DFT results

At the r2SCAN on HSE06 geometries level, the Ag_Si defect in 4H-carborundum (4H polytype, charge +1, spin 1, on the hexagonal site of Si, about C1 symmetry, nucleus: C with 4 Si at 1.87 to 1.89 Å, 2.9 Å from the atom with the most spin) shows a net unpaired spin inside the atomic Voronoi polyhedron of 0.044 electrons.
At the DD-RSH-CAM level, Ba on Al's site in YAl3N4 in Cm (an ordered alloy, on the 2a site with 4 N neighbours at a mean 1.96 Å) (remark: the carriers may be the host's own; a charge may not be stable; this method missed its lab check) shows a trap level Et − Ev (+1/0) of 0.91 eV and a trap depth Ec − Et (+1/0) of 3.35 eV.
At the DFT (r2SCAN) level, Pt hopping between interstitial positions in titanium diboride (TiB2) in #191 (remark: not checked against measurements; may not be converged with the cell's size) shows a dissolution energy of Pt at the rate-limiting saddle point (reference: bulk platinum) of 12.05 eV.
According to DD-PBE0, one F atom replacing one O atom in amorphous In-Ga-Zn oxide (In:Ga:Zn atomic ratio 1:1:2) (at the oxygen site bound to gallium at 1.86 and 1.88 Å and to zinc at 1.99 Å before defect formation) (remark: a learned potential made the glass; not checked against measurements; one site in one model) has a Fermi level, counted upwards from the conduction band minimum, at which the ion takes two electrons and parts into a neutral O vacancy and a distant ion (charge +1) of 0.20 eV.
At the optB88-vdW on rev-vdW-DF2 geometries level, an ordered monolayer of the carboxylic acid C5H10O2 (R-COOH → RCOO* + H*, R = butyl, H* on a surface anion) on bare (001)-oriented monoclinic ZrO2 surface (Γ = 3.73 molecules nm⁻², 1/cell) (remark: this kind of calculation missed its lab check; such changes were mostly too negative; the surface may rebuild to a lower form; includes a rearrangement of the surface) shows a change in work function after coating, taken as the vacuum-level step with band bending neglected of -1.53 eV.
According to r2SCAN on HSE06 geometries, Nb on Mg's site in MgO in Fm-3m (charge +2, spin 1/2, about D4h symmetry, nucleus: O with 1 Nb at 2.00 Å and 5 Mg at 2.18 to 2.27 Å, 2.0 Å from the atom with the most spin, mean of 2 alike) (remark: in a test radical the isotropic part was over 25% off the all-electron value) has a ¹⁷O isotropic hyperfine coupling constant of 2.12 MHz and an axial component of the ¹⁷O hyperfine tensor, (A∥ − A_iso)/2 of -0.86 MHz.
According to r2SCAN + harmonic transition-state theory, an N vacancy near the interface of a SiO2 layer on the polar faces of Al0.25Ga0.75N (0.7 Å into the Al0.25Ga0.75N from interface 2, the N face, (000-1), of Al0.25Ga0.75N against SiO2, total charge +1, reaction: among the atoms of the N vacancy + H2, a step that breaks Al-H, Ga-H, Ga-H and Si-H and forms Al-H, Ga-H, Ga-H and Si-H) (remark: one path at one site in one model; a more direct path may be much lower; only H's modes are counted; no tunnelling; not checked against measurements) has a deuterium kinetic isotope effect (kH/kD) on the forward rate constant at 125 °C of 1.0, a deuterium kinetic isotope effect (kH/kD) on the forward rate constant at 400 °C of 1.0, a reverse-rate isotope ratio, H over D, at T = 125 °C of 1.0 and a reverse-rate isotope ratio, H over D, at T = 400 °C of 1.0.
According to RPBE//rev-vdW-DF2, atomic O adlayer on Al-terminated NiAl(100) (A = 1.0 nm²) (remark: not checked against measurements; the surface itself rearranges; lies above a mixture of thinner and denser layers in rev-vdW-DF2) has a mean energy of formation per adsorbate from O2(g) at 6.0 per nm² of -3.91 eV.
According to RPBE ΔSCF on r2SCAN+rVV10 geometries, a Mo atom (in F5Mo; bonded to 5 F, and to Pt of the surface) of the adsorbed product of the step MoF6 → MoF5* + F* on bare (111)-oriented platinum surface (θ = 0.94 nm⁻²) (remark: its lab check passed, but had no case like this; the program warned about the relaxation's electronic state; its calibration, in a metal, may not carry over; the product may have lower forms; less sure for a transition metal in a compound) has a BE(Mo 3d5/2) relative to the Fermi edge with single-line experimental calibration of 231.02 eV.
At the DFT (r2SCAN) level, a Zn atom (bonded to 4 O; to 5 O without the defect; 2.17 Å from the defect) at an O vacancy (charge 0; the missing O was bonded to 1 In and 3 Zn; nearest metals Zn at 1.6 Å, In at 1.6 Å, Zn at 2.2 Å, Zn at 2.8 Å and In at 3.3 Å) in non-crystalline In-Zn oxide of metal composition In:Zn = 1:2 (remark: not checked against measurements; a learned potential made the glass; it may ionize in a larger cell; with the core hole its sign may differ) shows an initial-state contribution to the Zn 1s binding energy shift from the average over Zn atoms in the defect-free film of 0.45 eV and a Zn 1s binding energy shift in the initial-state approximation, relative to the same atom without the defect of 0.29 eV.
At the DFT (r2SCAN) level, an O atom (bonded to 1 In, 1 Ga and 2 Zn; 3.05 Å from the defect) at an O vacancy (charge +2; the missing O was bonded to 1 In and 2 Ga; nearest metals In at 2.2 Å, Ga at 2.4 Å, Ga at 2.8 Å, Ga at 2.9 Å and Zn at 3.0 Å) in amorphous In-Ga-Zn oxide (In:Ga:Zn = 1:3:2) (remark: not checked against measurements; a learned potential made the glass; without the cell's charged background, about 0.2 eV higher per unit of positive charge; with the core hole its sign may differ) shows an initial-state contribution to the O 1s binding energy shift from the average over O atoms in the defect-free film of -0.04 eV and an O 1s binding energy shift in the initial-state approximation, relative to the same atom without the defect of 0.03 eV.
According to hybrid DFT (HSE06), Mg on B's site next to a vacancy of N in BN in F-43m (charge +1, spin 1/2, about C3v symmetry, nucleus: B with 4 N at 1.55 to 1.57 Å, 2.56 Å from the atom with the most spin, mean of 3 alike) (remark: in a test radical the isotropic part was over 25% off the all-electron value) has a smallest-magnitude ¹¹B A-tensor principal component of 1.61 MHz, a boron-11 HFC principal value (second largest in magnitude) of 1.65 MHz, a ¹¹B hyperfine tensor eigenvalue of largest magnitude of 3.83 MHz and a part of the ¹¹B hyperfine constant a_iso due to core-electron spin polarization of -0.14 MHz.
According to DFT (r2SCAN), F impurity in the Σ5 (001) twist GB of fcc Cu (1 solute atom per 0.64 nm²) (remark: only its sign was checked against measurements) has a Rice-Wang change in work of separation per solute atom, solute at its most stable site on either fracture surface (negative if embrittling) of -1.78 eV and a solute-induced change in work of separation, with the solute at its most stable site on either fracture surface of -0.45 J/m2.
At the LAK on r2SCAN geometries level, an O atom (bonded to 2 In, 1 Ga and 1 Zn; 2.50 Å from the defect) at interstitial H (charge -1; as H on metal; nearest metals Ga at 1.7 Å, Ga at 1.9 Å, Ga at 2.8 Å, Ga at 2.9 Å and In at 3.3 Å) in amorphous In-Ga-Zn-O (In:Ga:Zn = 3:2:1) (remark: such values missed their lab check; a learned potential made the glass; usually not the lowest form at this charge) shows an electric quadrupole coupling constant C_Q of the O-17 nucleus of -1.96 MHz.
At the HISS level, V_Ga + H near the Si3N4/Al0.25Ga0.75N interface (polar faces) (in the Al0.25Ga0.75N layer, 3.2 Å from its metal-polar (0001) boundary with Si3N4 (interface 1)) (remark: one site in one model; a broken-symmetry spin state; the same calculation in HSE06 missed its lab check) shows a +1/0 CTL relative to the Al0.25Ga0.75N VBM of 1.35 eV.
At the DD-PBE0 on HSE06 geometries level, the Sc_Hf defect in hafnium(IV) silicate (HfSiO4) in #141 (charge 0, spin 1/2, about C1 symmetry, nucleus: O with 1 Si at 1.59 Å, 1 Hf at 2.16 Å and 1 Sc at 2.31 Å, 2.52 Å from the atom with the most spin) (remark: a lower, rearranged state exists) shows a ¹⁷O isotropic hyperfine coupling constant of -6.41 MHz, an axial component of the ¹⁷O hyperfine tensor, (A∥ − A_iso)/2 of -10.2 MHz, a ¹⁷O NQCC of 3.41 MHz and a net unpaired spin inside the atomic Voronoi polyhedron of 0.057 electrons.
According to RPBE//rev-vdW-DF2, Ni(TMEDA)Cl2* + AlH2* → Ni(TMEDA)Cl* + AlH2Cl* on Al-terminated Ni2Al3(10-11) (tmeda: tetramethylethylenediamine) (remark: a lower path, on which other bonds change too, may exist) has an activation barrier with respect to the separately adsorbed reactants of 0.60 eV.
At the optB88-vdW on rev-vdW-DF2 geometries level, an ordered monolayer of the alkyne C20H38 (Ge-H* + R-C≡CH → Ge-CH=CHR*, R = octadecyl) on (111)-oriented germanium passivated with one hydrogen atom on each topmost atom (remark: not checked against measurements; a small difference, which magnifies errors) shows a reaction energy per additional molecule as coverage goes from 3.61 to 4.81 nm⁻² (negative if favourable) of -4.4 eV.
According to BEEF-vdW on rev-vdW-DF2 geometries, an ordered monolayer of the thiol C4H10S (R-SH → RS* + ½ H2, R = butyl) on clean ZrN(100) surface (remark: this kind of calculation missed its lab check) has a surface coverage that minimizes the energy per molecule (out of 3.18, 3.82 and 4.77) of 4.77 molecules/nm².
At the hybrid DFT (HSE06) level, a V_O–H complex near the a-Al2O3/β-Ga2O3(-201) interface (z = 3.1 Å into amorphous Al2O3, with z = 0 at interface 1) (remark: one site in one model) shows a total spin magnetization in charge state +1 of 0.00 μB, a d(H–Al), shortest bond of the H atom, q = +1 of 1.730 Å and a partial charge of the hydrogen atom from intrinsic atomic orbitals, charge state +1 of -0.28 e.
At the PBE0-D3(BJ)//ωB97X-D3(BJ) level, the gas-phase dissociative ionization e⁻ + Hf(NMe2)4 → Hf(NMe2)3 + NMe2⁺ (rearranged) + 2 e⁻ (remark: not checked against measurements) shows a thermochemical reaction threshold ΔE(0 K) of 9.84 eV.
At the HSE06 on r2SCAN geometries level, an O atom (bonded to 2 Ga and 2 Zn; 2.98 Å from the defect) at an O vacancy (charge +2; the missing O was bonded to 2 Ga and 1 Zn; nearest metals Zn at 2.0 Å, Ga at 2.4 Å, Ga at 3.0 Å, Zn at 3.5 Å and In at 3.6 Å) in amorphous In-Ga-Zn-O (In:Ga:Zn = 1:4:1) (remark: such values missed their lab check; a learned potential made the glass) shows an electric quadrupole coupling constant C_Q of the O-17 nucleus of 3.30 MHz.
According to harmonic transition-state theory on RPBE//rev-vdW-DF2, the surface reaction Al(CH3)3(ads) + WOF4(ads) → Al(CH3)3F(ads) + WOF3(ads) on W(110) (remark: a pose with a barely broken bond is lower; further bonds break past the saddle) has a base-10 logarithm of the per-site reverse rate constant in s⁻¹ at 300 °C and unit coverages of 2.9.
According to DFT (r2SCAN), N on O's site with added F near the interface of amorphous SiO2 on amorphous InGaZnO4 (model 2) (z = 1.5 Å into amorphous InGaZnO4, with z = 0 at interface 1) (remark: one site in one model; the defect moves or rebonds away from this site; an unsure charge correction; its depth differs with its charge; not checked against measurements) has an energy released on binding a free F atom, with the defect in charge state +3 both before and after of 4.65 eV.
According to LAK ΔSCF on r2SCAN geometries, a Ti atom (bonded to 5 N at 1.93 to 2.13 Å; 2.2 Å from the defect's centre; in the electrode's outer plane) at an O vacancy (1.9 Å into the amorphous Ta2O5 from the electrode's outer plane) in a stack of amorphous Ta2O5 sandwiched between TiN(001) electrodes with 5.2 additional O atoms/nm² (remark: atoms' shifts narrowly missed their lab check; one small model of the interface; a lower structure may be missing) has a Ti 2p chemical shift relative to the same atom in the absence of the defect of -0.35 eV.
According to PBEsol ΔSCF on r2SCAN+rVV10 geometries, an O atom (in CHO2; bonded to C, and to 2 Y of the surface) of reacted HCOOH (split into CHO2 (on Y) and H (on O)) on hydroxylated bixbyite Y2O3(111) surface with 3.1 bridging OH groups per nm² (θ = 0.52 nm⁻²) (remark: its lab check passed, but had no case like this; other products may be lower) has a binding energy Eb of the oxygen 1s level with respect to the vacuum level of the surface without adsorbates (calibrated to one measured line) of 536.14 eV and a XPS chemical shift of O 1s from the substrate component of 2.99 eV.
At the transition-state theory on PBEsol with r2SCAN+rVV10's prefactor level, a single Bi adatom at a close-packed step of Ag(100) (remark: the same calculation in r2SCAN+rVV10 missed its lab check on barriers) shows an adatom jump rate per path on the terrace at 25 °C of 2.3 s⁻¹, an adatom jump rate per path on the terrace at 100 °C of 560 s⁻¹, an adatom jump rate per path on the terrace at 250 °C of 290000 s⁻¹ and an adatom jump rate per path on the terrace at 400 °C of 9.1e+06 s⁻¹.
According to LAK on r2SCAN geometries, an O atom (neighbours Ga at 1.83 Å (which has 4 O), Zn at 1.91 Å (4 O), Zn at 1.97 Å (4 O); 3.27 Å from the defect) at an O vacancy holding one H (charge +1; as H on metal; the missing O was bonded to 1 In, 1 Ga and 1 Zn; nearest metals Ga at 1.7 Å, In at 2.3 Å, Zn at 2.4 Å, In at 3.3 Å and Zn at 3.3 Å) in amorphous In-Ga-Zn-O (In:Ga:Zn = 2:1:2) (remark: such values missed their lab check; a learned potential made the glass) has an electric quadrupole coupling constant C_Q of the O-17 nucleus of -4.07 MHz and a η (EFG) of 0.79.
According to DFT (r2SCAN), Hf-site Ga near the a-HfO2/a-In3GaZn2O8 interface (1.2 Å from interface 2 in a-HfO2, coordinated by 6 O) (remark: one site in one model; shallow levels aren't counted) has a lowest-formation-energy charge state with the Fermi level at the valence band edge of amorphous In3GaZn2O8 of 1 e and an equilibrium defect charge in the n-type limit, EF = EC of amorphous In3GaZn2O8 of -1 e.
At the PW6B95-D3(BJ)//ωB97X-D3(BJ) level, gaseous Rh(CH3CH2O)Cl2 shows an ET − ES of 6.3 kJ mol⁻¹.
At the hybrid DFT (HSE06) level, Sc on Hf's site next to Si on Hf's site in HfO2 in Pca21 (charge 0, spin 1/2, about C1 symmetry, nucleus: O with 1 Si at 1.77 Å, 1 Sc at 2.57 Å and 1 Hf at 2.65 Å, with the most spin) (remark: a lower, rearranged state exists; the electron may be partly the host's own) shows a spin-up minus spin-down p occupation in the atom's PAW sphere of 0.647 electrons.
According to ωB97M-V/SMD//B3LYP-D4 with no outer waters, the aqueous conversion of [WO3(C2H3NO2)]²⁻ (distorted trigonal bipyramidal, singlet, ligand bound by 1 O on N and 1 carbonyl O) to [WO3(C2H3NO2)(H2O)]²⁻ (octahedral, singlet, ligand bound by 1 O on N and 1 carbonyl O) (balanced by liquid water; ligand, in any protonation state: acetohydroxamate) (remark: not checked against measurements) has a change in standard Gibbs free energy at 25 °C of 14.7 kJ mol⁻¹.